First-principles data

Calculations on clean TiN(100) with adsorbed C2H2 (coverage 0.86 per nm², intact) with RPBE yield a shortest bond from adsorbate C to surface Ti of 2.19 Å.

With rev-vdW-DF2, we obtain for C2 on (131)-oriented C54 TiSi2 with a mixed Si/Ti terminating layer (crystal axes chosen so that a < b < c) a shortest C–Ti bond length between adsorbate and surface of 2.02 Å, a shortest C–Si bond length between adsorbate and surface of 1.98 Å and a d(C–C) in the adsorbate of 1.38 Å.

Calculations on CF2 on anatase TiO2(101) with a fluorinated surface of 5.2 terminal F and 5.2 bridging F per nm² (coverage 0.86 per nm², intact) with r2SCAN+rVV10 (remark: at best metastable, as a reacted form is lower in r2SCAN+rVV10) yield a shortest bond from adsorbate C to surface Ti of 2.38 Å and a largest C-F bond length change upon adsorption of -0.032 Å.